First-principles data

At the HSE06 (partly with r2SCAN force constants) + T-matrix and Boltzmann transport level, P at the Si position (PSi) in beta-trisilicon tetranitride in P63/m (q = -3, P relaxed off-site to a vacancy–interstitial-like geometry, no electron–phonon scattering, defect density 1e20 cm⁻³, isotropic average) (remark: the same calculation in r2SCAN missed its lab check on dopants that give free carriers; the defect's scattering is probably a little low; may not be converged in the phonon mesh; this method makes the pure crystal's conductivity far too high) shows a lattice thermal conductivity at 300 K (with only the defect's force-constant change) of 84.4 W/(m K).
According to r2SCAN + T-matrix and Boltzmann transport, Re at the C position (ReC) in 4H-carborundum (4H, C k site, charge state +1, 2 unpaired electrons, off-site Re, free-carrier scattering neglected, defect concentration 1×10²⁰ cm⁻³, directionally averaged) (remark: this method missed its lab check on dopants that give free carriers; leaves out scattering by the defect's spin or reorientation) has a lattice thermal conductivity at 300 K (with only the defect's mass change) of 133 W/(m K).